Crystal  Space group  System  Theory  Remark  Equilibrium activation energy of diffusion by Ir vacancies, from its most stable site (Ir-rich) [eV]  Equilibrium activation energy of diffusion by Ir vacancies, from its most stable site (Si-rich) [eV]
IrSi  Pnma  titanium impurity atoms dissolved, chemical potentials bounded by the elemental phases or spontaneous vacancy formation, competing compounds not considered  DFT-r2SCAN  this method missed its lab check; this route is in doubt  5.92  3.40